DFT results

Compound, System, Functional, Remark, Work function of the unfunctionalized surface [eV]
bare Al(111) substrate, "ordered monolayer of the thiol C6H5F9S (R-SH → RS* + ½ H2, R = 1H,1H,2H,2H-perfluorohexyl), grafting density 2.9 molecules/nm², 1 per simulation cell", r²SCAN+rVV10 on rev-vdW-DF2 geometries, not checked against measurements, 4.14